Relaxed structures from a DFT study of an O vacancy near the interface of amorphous La2O3 on amorphous HfO2

They can include metastable forms and reference structures, such as a clean host or a free molecule. Learned potentials proposed many of the starting structures, and made any amorphous part.

A periodic cell (Hf40La36O133, charge +2), relaxed in r2SCAN:
209
Lattice="11 0 0 0 11 0 0 0 24.8596" pbc="T T T"
La 2.025 9.138 0.124
O 4.502 6.163 0.266
La 1.409 4.667 0.402
Hf 9.729 7.1 0.42
O 8.334 2.193 0.468
O 0.65 7.319 0.924
O 0.786 10.807 0.91
La 7.684 10.58 1.027
La 4.363 1.956 1.113
O 0.372 3.049 1.512
La 7.576 4.404 1.547
O 8.942 8.53 1.499
O 5.944 8.6 1.597
O 9.473 5.681 1.838
O 2.948 8.511 2.077
O 3.514 3.885 2.25
O 6.006 0.65 2.295
La 4.01 6.068 2.834
La 0.718 0.802 3.001
O 3.229 0.87 3.121
O 6.329 5.741 3.068
La 4.568 9.819 3.246
O 9.412 0.17 3.347
La 7.696 7.719 3.449
La 0.76 7.997 3.353
O 8.119 3.517 3.609
La 10.584 4.323 3.712
O 1.546 5.915 3.836
La 7.524 1.282 4.066
La 3.385 2.82 4.504
O 9.72 7.87 4.517
O 6.597 9.446 4.518
O 1.066 10.05 4.503
O 0.92 2.596 4.552
O 4.227 4.957 4.998
O 3.842 8.245 4.999
O 5.692 2.292 5.302
La 6.539 4.548 5.336
La 9.831 10.096 5.7
O 7.3 6.7 5.82
O 9.992 4.404 5.896
O 8.462 0.953 6.244
La 2.648 10.531 6.243
La 2.549 6.43 6.279
O 0.635 7.679 6.552
La 5.634 8.258 6.554
O 2.763 1.97 6.735
La 9.556 6.579 6.672
La 0.395 2.656 6.913
O 5.06 10.511 7.125
O 0.533 10.944 7.196
La 6.533 1.264 7.462
O 1.62 4.595 7.639
O 9.12 8.848 7.657
O 4.328 5.9 7.805
O 6.421 3.623 7.891
O 3.056 8.779 7.86
La 3.879 3.553 8.166
La 0.637 8.929 8.515
O 9.431 5.947 9.027
O 5.87 8.122 9.102
O 0.261 2.517 9.358
La 4.359 10.056 9.404
O 4.487 1.461 9.497
O 7.296 0.151 9.598
La 7.543 4.753 9.602
La 8.019 8.872 9.679
La 0.586 5.043 9.864
La 3.954 6.712 9.885
O 1.67 7.143 9.951
O 2.056 10.426 10.005
La 9.614 0.925 10.189
O 2.866 4.097 10.265
O 10.209 9.599 10.417
La 2.064 1.573 10.556
O 8.447 2.957 10.554
La 6.146 1.724 11.33
O 5.772 4 11.31
O 3.887 8.661 11.527
La 1.289 8.849 11.718
O 0.018 1.403 12.141
O 8.083 5.453 12.065
O 4.455 5.971 12.226
O 7.522 9.212 12.194
O 3.738 1.587 12.299
O 0.927 4.601 12.349
O 10.794 7.052 12.287
O 8.373 0.993 12.366
La 3.219 3.942 12.649
La 9.373 3.295 12.816
Hf 6.311 5.032 12.961
La 8.709 7.469 13.095
Hf 4.241 7.735 13.246
O 1.874 10.536 13.317
O 2.265 7.413 13.487
O 5.896 0.595 13.64
O 7.122 3.182 13.649
O 6.242 7.109 13.647
Hf 7.764 10.621 13.554
Hf 0.775 6.103 13.726
Hf 0.263 0.554 13.942
Hf 3.642 0.428 13.979
O 9.771 9.971 14.066
O 1.699 1.973 14.427
O 4.351 9.484 14.424
O 5.04 4.484 14.454
O 10.518 4.652 14.665
O 10.109 2.057 14.85
O 2.263 4.89 14.791
O 7.878 5.776 15.03
O 10.373 7.334 15.003
O 4.207 1.991 15.074
Hf 6.263 2.118 15.19
O 4.357 7.07 15.412
O 7.661 8.895 15.381
O 7.794 0.6 15.459
Hf 0.971 3.394 15.601
Hf 6.461 7.105 15.688
O 2.857 10.871 16.015
Hf 3.948 4.819 16.078
Hf 9.771 9.023 16.051
O 0.021 10.93 16.133
Hf 9.546 5.684 16.198
Hf 3.833 8.961 16.352
O 5.492 0.533 16.621
Hf 9.413 1.434 16.675
O 7.803 2.756 16.671
O 2.674 3.352 16.769
O 5.267 3.222 16.887
O 0.454 5.683 16.915
Hf 6.838 10.207 16.989
O 8.897 7.359 17.146
O 2.127 8.309 17.147
O 5.682 8.499 17.114
Hf 3.737 1.6 17.181
O 10.774 2.928 17.207
O 5.915 5.709 17.165
O 8.774 10.475 17.466
O 3.373 6.023 17.632
Hf 1.477 10.35 17.596
O 10.84 9.065 17.807
Hf 6.857 3.967 17.962
O 8.682 4.961 17.972
O 1.856 1.325 18.104
O 3.561 10.164 18.239
Hf 1.474 6.528 18.306
O 9.826 1.187 18.938
Hf 4.873 6.287 18.96
O 6.348 10.262 18.972
Hf 0.616 2.676 19.147
O 1.48 4.506 19.069
O 4.588 1.628 19.157
Hf 8.979 6.556 19.211
O 8.561 8.522 19.338
Hf 9.839 10.073 19.342
O 5.082 4.421 19.508
O 7.214 2.862 19.578
O 6.926 6.536 19.597
O 0.858 10.514 19.622
O 10.962 6.952 19.673
Hf 4.521 10.713 19.908
O 2.966 6.476 20.105
O 4.851 7.984 20.094
Hf 6.756 8.612 20.226
O 10.073 3.269 20.446
Hf 8.606 1.817 20.653
O 1.778 2.594 20.846
Hf 5.387 2.749 20.757
Hf 2.396 4.666 20.921
O 8.606 10.786 20.922
O 3.173 9.624 21.104
O 9.126 5.862 21.308
O 10.4 9.096 21.274
O 5.816 9.983 21.42
Hf 1.258 9.96 21.483
O 0.68 5.246 21.553
O 4.221 1.048 21.657
O 6.81 1.703 21.77
O 3.858 3.551 21.883
Hf 3.684 7.643 21.881
O 7.648 7.938 21.867
Hf 10.855 7.069 22.002
O 6.248 4.243 22.239
Hf 10.203 4.077 22.408
O 1.608 8.109 22.42
Hf 7.442 5.944 22.547
O 9.197 2.205 22.573
O 3.026 5.845 22.648
O 1.156 0.447 22.706
O 5.446 6.676 22.665
Hf 8.631 9.56 22.659
Hf 2.586 1.992 22.767
Hf 5.091 10.727 23.162
O 0.757 3.147 23.395
O 8.464 4.411 23.506
O 9.809 8.127 23.464
Hf 7.312 2.578 23.632
Hf 4.609 4.784 23.563
O 4.187 8.825 23.64
O 10.672 5.767 23.712
O 6.779 9.455 23.869
O 3.432 0.567 24.12
O 9.128 10.775 24.053
O 6.109 0.995 24.282
O 3.204 3.36 24.262
O 7.483 6.649 24.487
La 10.573 1.453 24.634
Hf 5.753 7.761 24.684
O 5.91 3.66 24.771

A periodic cell (Hf40La36O133, charge +2), relaxed in HSE06:
209
Lattice="11 0 0 0 11 0 0 0 24.8596" pbc="T T T"
La 2.02 9.135 0.146
O 4.491 6.154 0.269
La 1.37 4.629 0.377
Hf 9.714 7.099 0.425
O 8.33 2.189 0.469
O 0.623 7.358 0.931
O 0.795 10.819 0.91
La 7.644 10.555 1.004
La 4.373 1.938 1.111
O 0.365 3.027 1.499
O 8.899 8.516 1.5
La 7.587 4.396 1.555
O 5.933 8.613 1.577
O 9.48 5.663 1.826
O 2.939 8.496 2.078
O 6.015 0.636 2.297
O 3.547 3.841 2.261
La 4 6.009 2.819
La 0.736 0.785 3.006
O 3.246 0.843 3.123
O 6.324 5.731 3.058
La 4.568 9.79 3.236
O 9.446 0.191 3.404
La 0.761 7.977 3.353
La 7.693 7.698 3.455
O 8.123 3.528 3.614
La 10.614 4.303 3.715
O 1.553 5.907 3.82
La 7.545 1.302 4.042
O 0.956 2.585 4.535
La 3.416 2.778 4.506
O 9.718 7.869 4.516
O 6.554 9.373 4.505
O 1.062 10.02 4.483
O 4.222 4.94 4.974
O 3.809 8.279 5.033
O 5.72 2.297 5.288
La 6.515 4.556 5.313
La 9.83 10.086 5.683
O 7.29 6.684 5.817
O 10.07 4.4 5.882
O 8.393 0.881 6.208
La 2.645 10.492 6.22
La 2.541 6.405 6.27
La 5.623 8.261 6.537
O 0.629 7.608 6.592
O 2.794 1.965 6.722
La 9.547 6.561 6.669
La 0.457 2.653 6.903
O 5.051 10.506 7.117
O 0.538 10.917 7.152
La 6.515 1.262 7.432
O 1.661 4.56 7.64
O 9.134 8.816 7.662
O 4.3 5.901 7.799
O 6.406 3.608 7.91
O 3.023 8.803 7.86
La 3.881 3.548 8.187
La 0.616 8.936 8.502
O 9.454 5.825 8.98
O 5.852 8.159 9.082
O 0.272 2.485 9.341
La 4.323 10.068 9.374
O 4.463 1.446 9.522
O 7.309 0.188 9.582
La 7.56 4.72 9.604
La 7.994 8.944 9.656
La 0.602 5.023 9.831
La 3.941 6.751 9.854
O 1.657 7.142 9.942
O 2.037 10.428 10.009
La 9.617 0.948 10.211
O 2.854 4.066 10.261
O 10.196 9.623 10.384
La 2.053 1.558 10.58
O 8.452 2.957 10.586
La 6.123 1.72 11.332
O 5.767 3.977 11.315
O 3.872 8.669 11.507
La 1.281 8.839 11.696
O 8.068 5.454 12.069
O 10.992 1.429 12.152
O 4.463 5.989 12.167
O 7.539 9.205 12.184
O 3.718 1.622 12.313
O 0.919 4.626 12.321
O 10.768 7.087 12.301
O 8.349 0.997 12.372
La 3.209 3.978 12.617
La 9.335 3.29 12.832
Hf 6.293 5.03 12.946
La 8.689 7.46 13.104
Hf 4.227 7.736 13.22
O 1.844 10.546 13.286
O 2.257 7.393 13.445
Hf 7.752 10.614 13.547
O 5.882 0.589 13.631
O 6.221 7.111 13.638
O 7.099 3.195 13.675
Hf 0.757 6.102 13.704
Hf 0.24 0.556 13.943
Hf 3.604 0.438 13.973
O 9.748 9.976 14.077
O 1.683 1.951 14.442
O 4.984 4.517 14.414
O 4.304 9.485 14.403
O 10.504 4.653 14.656
O 2.236 4.879 14.777
O 10.095 2.059 14.855
O 7.867 5.804 15.035
O 10.356 7.335 15.006
O 4.201 1.977 15.082
Hf 6.254 2.09 15.195
O 4.33 7.077 15.395
O 7.651 8.882 15.395
O 7.779 0.582 15.458
Hf 0.955 3.389 15.597
Hf 6.426 7.105 15.676
O 2.838 10.866 16.015
Hf 3.925 4.815 16.06
Hf 9.762 9.027 16.058
O 0.004 10.925 16.133
Hf 9.541 5.699 16.189
Hf 3.802 8.957 16.334
O 5.484 0.532 16.627
Hf 9.404 1.426 16.68
O 7.786 2.728 16.683
O 2.663 3.346 16.756
O 5.259 3.229 16.862
O 0.442 5.662 16.919
Hf 6.824 10.2 16.984
O 5.653 8.506 17.084
Hf 3.729 1.599 17.174
O 10.771 2.906 17.21
O 5.895 5.707 17.152
O 8.929 7.363 17.169
O 2.108 8.307 17.155
O 8.757 10.47 17.47
O 3.362 6.015 17.624
Hf 1.468 10.353 17.606
O 10.83 9.086 17.815
Hf 6.843 3.961 17.956
O 8.658 4.966 17.956
O 1.854 1.324 18.112
O 3.545 10.164 18.233
Hf 1.466 6.506 18.306
O 9.812 1.181 18.943
Hf 4.86 6.275 18.953
O 6.325 10.235 18.966
O 1.47 4.492 19.077
O 4.586 1.623 19.155
Hf 0.604 2.664 19.151
Hf 8.971 6.557 19.201
Hf 9.827 10.069 19.348
O 8.552 8.519 19.357
O 5.096 4.412 19.492
O 7.206 2.853 19.574
O 6.914 6.544 19.574
O 0.841 10.518 19.634
O 10.953 6.942 19.671
Hf 4.506 10.709 19.902
O 2.959 6.455 20.1
O 4.839 7.957 20.106
Hf 6.738 8.601 20.225
O 10.063 3.255 20.454
Hf 8.593 1.813 20.657
Hf 5.383 2.748 20.753
O 1.763 2.595 20.856
Hf 2.379 4.656 20.928
O 8.601 10.785 20.931
O 3.16 9.611 21.092
O 9.117 5.861 21.314
O 10.394 9.093 21.284
O 5.795 9.977 21.41
Hf 1.251 9.954 21.488
O 0.666 5.237 21.563
O 4.21 1.041 21.653
O 6.802 1.712 21.772
O 3.85 3.543 21.88
Hf 3.67 7.636 21.881
O 7.627 7.934 21.869
Hf 10.843 7.058 22.003
O 6.232 4.243 22.249
Hf 10.19 4.068 22.41
O 1.598 8.105 22.421
O 9.184 2.2 22.578
O 3.022 5.835 22.641
Hf 7.431 5.941 22.554
O 1.16 0.438 22.712
O 5.434 6.67 22.679
Hf 8.623 9.548 22.658
Hf 2.581 1.983 22.769
Hf 5.082 10.723 23.155
O 0.736 3.131 23.407
O 8.452 4.408 23.5
O 9.784 8.098 23.456
Hf 7.304 2.578 23.639
Hf 4.597 4.775 23.57
O 4.17 8.822 23.636
O 10.672 5.752 23.723
O 6.762 9.452 23.861
O 3.44 0.571 24.12
O 9.121 10.751 24.061
O 6.105 0.986 24.279
O 3.19 3.355 24.264
O 7.464 6.639 24.49
La 10.558 1.432 24.636
Hf 5.736 7.75 24.678
O 5.905 3.653 24.783

A periodic cell (Hf40La36O133, charge +1, net moment 1 μB), relaxed in HSE06:
209
Lattice="11 0 0 0 11 0 0 0 24.8596" pbc="T T T"
La 1.991 9.166 0.12
O 8.309 2.175 0.349
La 1.197 4.679 0.298
O 4.453 6.155 0.315
Hf 9.667 7.119 0.354
O 0.586 7.382 0.86
La 7.609 10.54 0.908
O 0.733 10.836 0.889
La 4.4 1.937 1.101
O 0.324 3.016 1.493
La 7.605 4.349 1.48
O 8.869 8.517 1.469
O 5.923 8.591 1.58
O 9.52 5.621 1.718
O 2.897 8.546 2.066
O 6.033 0.6 2.261
O 3.776 3.766 2.386
La 4.036 5.967 2.841
La 0.769 0.782 2.985
O 6.381 5.716 3.053
O 3.265 0.813 3.163
La 4.572 9.769 3.22
La 0.775 7.956 3.301
La 7.704 7.699 3.434
O 9.505 0.183 3.457
O 8.149 3.475 3.548
La 10.626 4.271 3.679
O 1.581 5.882 3.744
La 7.566 1.248 4.022
O 0.989 2.583 4.533
La 3.47 2.757 4.535
O 9.741 7.838 4.492
O 6.587 9.378 4.505
O 1.086 9.988 4.472
O 4.266 4.936 5.032
O 3.866 8.233 5.016
O 5.775 2.273 5.291
La 6.581 4.533 5.258
La 9.868 10.069 5.666
O 7.31 6.667 5.815
O 10.053 4.379 5.853
O 8.422 0.861 6.199
La 2.664 10.5 6.201
La 2.588 6.42 6.303
La 5.669 8.261 6.527
O 0.649 7.583 6.614
La 9.576 6.544 6.657
O 2.816 1.951 6.759
La 0.476 2.654 6.897
O 5.101 10.495 7.131
O 0.569 10.9 7.144
La 6.56 1.26 7.426
O 1.676 4.552 7.632
O 9.142 8.803 7.668
O 3.024 8.834 7.82
O 6.424 3.596 7.923
O 4.293 5.906 7.863
La 3.919 3.55 8.196
La 0.64 8.933 8.508
O 9.518 5.811 8.965
O 5.881 8.146 9.104
O 0.29 2.48 9.341
La 4.344 10.05 9.368
O 4.485 1.435 9.539
O 7.353 0.209 9.59
La 7.594 4.742 9.596
La 8.017 8.969 9.653
La 0.646 5.027 9.829
La 4.008 6.706 9.944
O 1.728 7.135 9.947
O 2.071 10.413 10.015
La 9.639 0.96 10.26
O 2.876 4.057 10.277
O 10.214 9.617 10.4
La 2.084 1.556 10.566
O 8.455 2.965 10.601
La 6.176 1.785 11.306
O 5.785 4.074 11.252
O 3.914 8.633 11.537
La 1.344 8.832 11.709
O 8.049 5.559 11.995
O 0 1.494 12.173
O 7.52 9.297 12.23
O 3.701 1.648 12.323
O 0.965 4.67 12.341
O 4.457 5.969 12.302
O 10.81 7.112 12.319
O 8.383 1.013 12.425
La 3.205 3.967 12.654
La 9.386 3.309 12.859
Hf 6.323 5.095 12.94
La 8.702 7.524 13.069
Hf 4.268 7.761 13.306
O 1.804 10.586 13.264
O 7.115 3.212 13.493
O 2.285 7.428 13.504
O 5.869 0.675 13.595
Hf 7.714 10.665 13.621
Hf 0.789 6.139 13.737
O 6.263 7.144 13.685
Hf 3.545 0.453 13.981
Hf 0.197 0.591 13.972
O 9.717 10.02 14.115
O 4.285 9.539 14.379
O 1.665 1.977 14.453
O 5.119 4.366 14.483
O 10.573 4.645 14.657
O 2.309 4.898 14.819
O 10.059 2.066 14.874
O 7.885 5.764 14.929
Hf 6.147 2.254 14.993
O 10.33 7.342 14.975
O 4.143 1.989 15.091
O 7.607 9.023 15.364
O 4.454 7.151 15.458
O 7.669 0.831 15.585
Hf 1.004 3.407 15.64
Hf 6.535 7.1 15.77
Hf 9.727 9.026 16.048
O 2.755 10.878 15.989
Hf 3.99 4.787 16.116
Hf 9.539 5.684 16.139
O 10.99 10.933 16.151
Hf 3.964 9.122 16.38
O 5.23 0.167 16.491
Hf 9.434 1.399 16.782
O 2.734 3.337 16.795
O 5.402 3.047 16.881
O 0.412 5.766 16.905
O 8.688 7.327 17.031
Hf 6.851 10.284 17.043
Hf 3.742 1.515 17.203
O 10.785 2.934 17.209
O 5.883 5.576 17.179
O 2.28 8.38 17.203
O 5.784 8.499 17.192
O 8.829 10.413 17.456
O 3.336 6.004 17.61
Hf 1.471 10.313 17.578
O 10.865 8.938 17.732
Hf 7.04 3.754 17.882
O 8.711 4.925 17.891
O 1.866 1.312 18.12
O 7.948 1.942 18.108
Hf 1.448 6.599 18.319
O 3.553 10.31 18.267
O 10.139 1.034 18.989
O 1.461 4.553 19.044
Hf 4.809 6.257 18.959
O 6.303 10.314 18.992
Hf 0.646 2.678 19.134
O 4.637 1.688 19.157
Hf 8.899 6.499 19.195
O 8.527 8.47 19.291
Hf 9.89 9.981 19.349
O 6.853 6.512 19.566
O 0.949 10.262 19.595
O 10.857 6.952 19.665
O 7.042 3.44 19.836
O 4.479 4.552 19.826
Hf 4.512 10.792 19.954
O 2.776 6.642 20.093
O 4.811 7.939 20.1
Hf 6.704 8.607 20.151
Hf 8.472 1.868 20.325
O 9.983 3.278 20.279
Hf 5.276 2.845 20.801
O 8.552 10.787 20.779
O 1.761 2.637 20.852
Hf 2.459 4.69 20.855
O 3.2 9.658 21.189
O 9.067 5.841 21.267
O 10.366 9.12 21.282
O 5.795 9.964 21.41
O 0.663 5.219 21.517
Hf 1.262 9.936 21.504
O 6.754 1.702 21.601
O 4.163 1.063 21.664
O 7.574 7.93 21.805
Hf 10.826 7.025 21.948
Hf 3.643 7.642 21.867
O 3.766 3.509 22.041
Hf 10.136 4.032 22.261
O 6.148 4.236 22.313
O 9.113 2.197 22.375
O 1.56 8.11 22.436
Hf 7.382 5.938 22.528
Hf 8.58 9.567 22.538
O 3.017 5.844 22.605
O 1.118 0.448 22.692
O 5.406 6.674 22.711
Hf 2.51 2.017 22.819
Hf 5.016 10.7 23.129
O 0.657 3.124 23.368
O 8.427 4.383 23.416
O 9.692 8.068 23.376
Hf 7.289 2.563 23.485
Hf 4.536 4.764 23.637
O 10.614 5.743 23.659
O 4.131 8.809 23.666
O 6.715 9.426 23.845
O 9.089 10.733 23.967
O 3.396 0.581 24.131
O 6.088 0.979 24.18
O 3.089 3.391 24.38
O 7.44 6.609 24.473
La 10.502 1.424 24.572
Hf 5.707 7.739 24.669
O 5.882 3.616 24.776

A periodic cell (Hf40La36O133), relaxed in HSE06:
209
Lattice="11 0 0 0 11 0 0 0 24.8596" pbc="T T T"
La 1.98 9.177 0.104
La 1.2 4.688 0.286
O 4.452 6.162 0.311
Hf 9.664 7.125 0.349
O 8.302 2.182 0.364
O 0.584 7.387 0.862
La 7.603 10.545 0.905
O 0.731 10.846 0.888
La 4.399 1.945 1.098
O 0.321 3.03 1.496
La 7.603 4.353 1.482
O 8.868 8.525 1.468
O 5.92 8.591 1.576
O 9.507 5.638 1.729
O 2.889 8.562 2.058
O 6.027 0.602 2.267
O 3.78 3.768 2.392
La 4.038 5.97 2.841
La 0.771 0.783 2.986
O 6.379 5.719 3.056
O 3.262 0.814 3.175
La 4.57 9.77 3.215
La 0.778 7.955 3.297
La 7.708 7.696 3.428
O 9.509 0.191 3.464
O 8.148 3.478 3.554
La 10.628 4.271 3.68
O 1.58 5.879 3.734
La 7.563 1.251 4.024
O 0.99 2.583 4.536
La 3.47 2.76 4.541
O 9.743 7.839 4.49
O 6.592 9.377 4.501
O 1.085 9.986 4.469
O 4.266 4.941 5.033
O 3.873 8.224 5.007
O 5.774 2.273 5.288
La 6.576 4.533 5.273
La 9.866 10.067 5.666
O 7.312 6.668 5.818
O 10.059 4.377 5.857
O 8.415 0.856 6.199
La 2.662 10.502 6.198
La 2.597 6.416 6.322
La 5.673 8.269 6.523
O 0.653 7.577 6.613
La 9.58 6.542 6.662
O 2.818 1.948 6.758
La 0.483 2.656 6.911
O 5.098 10.497 7.122
O 0.568 10.895 7.139
La 6.558 1.261 7.436
O 1.683 4.544 7.64
O 9.145 8.797 7.666
O 3.024 8.833 7.808
O 6.429 3.596 7.908
O 4.293 5.894 7.875
La 3.911 3.532 8.229
La 0.64 8.931 8.51
O 9.534 5.807 8.962
O 5.876 8.152 9.095
O 0.295 2.467 9.351
La 4.338 10.058 9.369
O 4.5 1.43 9.532
O 7.357 0.201 9.583
La 7.606 4.736 9.6
La 8.014 8.963 9.666
La 0.647 5.022 9.864
O 1.739 7.127 9.944
La 4.024 6.705 9.956
O 2.07 10.409 10.011
La 9.632 0.955 10.274
O 2.859 4.03 10.297
O 10.218 9.605 10.393
La 2.054 1.535 10.634
O 8.466 2.966 10.606
O 5.782 4.099 11.218
La 6.174 1.797 11.325
O 3.912 8.627 11.537
La 1.349 8.815 11.714
O 8.036 5.58 11.966
O 10.991 1.465 12.179
O 7.519 9.281 12.208
O 3.735 1.667 12.317
O 4.445 5.971 12.303
O 10.823 7.09 12.317
O 8.369 1.008 12.422
O 0.962 4.656 12.359
La 3.203 3.969 12.676
La 9.394 3.279 12.898
Hf 6.32 5.111 12.922
La 8.713 7.517 13.08
O 1.851 10.601 13.216
Hf 4.266 7.764 13.32
O 7.093 3.211 13.444
O 2.281 7.428 13.521
O 5.875 0.667 13.586
Hf 7.708 10.646 13.613
O 6.255 7.152 13.673
Hf 0.781 6.139 13.771
Hf 0.226 0.539 13.995
Hf 3.59 0.469 13.981
O 9.722 9.989 14.068
O 1.706 1.958 14.427
O 4.303 9.542 14.378
O 5.139 4.402 14.491
O 10.586 4.621 14.666
O 2.307 4.885 14.828
O 10.122 2.04 14.865
O 7.903 5.801 14.89
Hf 6.209 2.284 15.009
O 10.331 7.315 14.972
O 4.186 2.001 15.095
O 7.628 9.001 15.366
O 7.67 0.779 15.543
O 4.461 7.167 15.463
Hf 1.007 3.366 15.623
Hf 6.547 7.101 15.765
Hf 9.753 9.014 16.035
O 2.782 10.886 15.978
Hf 3.999 4.768 16.128
O 0.05 10.83 16.077
Hf 9.499 5.582 16.165
Hf 3.984 9.13 16.383
O 5.247 0.16 16.507
Hf 9.306 1.52 16.777
O 2.725 3.324 16.791
O 5.369 3.075 16.893
O 0.374 5.796 16.919
O 8.69 7.278 17.04
Hf 6.873 10.284 17.058
Hf 3.747 1.513 17.196
O 10.771 2.96 17.203
O 5.902 5.582 17.182
O 2.29 8.381 17.194
O 5.802 8.5 17.195
O 8.859 10.437 17.421
O 3.341 5.995 17.614
Hf 1.466 10.306 17.554
Hf 7.061 3.71 17.833
O 10.864 8.924 17.75
O 8.706 4.918 17.961
O 1.849 1.312 18.092
O 7.832 1.821 18.192
Hf 1.441 6.603 18.312
O 3.548 10.318 18.263
O 10.108 1.075 18.984
O 1.455 4.554 19.042
Hf 4.831 6.249 18.95
O 6.29 10.309 19.003
Hf 0.635 2.674 19.122
O 4.622 1.692 19.162
Hf 8.898 6.529 19.177
O 8.505 8.506 19.265
Hf 9.872 10.019 19.321
O 6.859 6.528 19.602
O 0.926 10.305 19.581
O 10.858 6.953 19.679
O 7.053 3.429 19.844
O 4.474 4.564 19.841
Hf 4.503 10.793 19.949
O 2.762 6.647 20.101
O 4.804 7.938 20.082
Hf 6.698 8.613 20.16
Hf 8.455 1.877 20.325
O 9.983 3.279 20.296
O 1.759 2.634 20.843
Hf 5.287 2.852 20.788
Hf 2.457 4.689 20.847
O 8.548 10.794 20.789
O 3.179 9.651 21.159
O 9.071 5.849 21.279
O 10.359 9.123 21.263
O 5.77 9.955 21.417
O 0.666 5.218 21.529
Hf 1.248 9.943 21.482
O 6.739 1.697 21.628
O 4.15 1.057 21.668
Hf 3.632 7.647 21.847
O 7.588 7.946 21.813
Hf 10.825 7.027 21.936
O 3.766 3.507 22.038
Hf 10.126 4.038 22.262
O 6.145 4.244 22.318
O 9.107 2.206 22.404
O 1.556 8.119 22.427
Hf 7.38 5.946 22.516
Hf 8.598 9.576 22.533
O 3.017 5.849 22.606
O 1.117 0.443 22.69
O 5.404 6.688 22.702
Hf 2.507 2.018 22.809
Hf 5.015 10.712 23.132
O 0.656 3.126 23.367
O 8.417 4.395 23.425
O 9.718 8.088 23.38
Hf 7.285 2.573 23.49
Hf 4.532 4.771 23.628
O 10.611 5.746 23.668
O 4.123 8.823 23.662
O 6.711 9.439 23.846
O 9.089 10.74 23.974
O 3.391 0.588 24.138
O 6.081 0.988 24.199
O 3.088 3.397 24.379
O 7.441 6.627 24.463
La 10.494 1.437 24.571
Hf 5.701 7.748 24.656
O 5.876 3.626 24.784
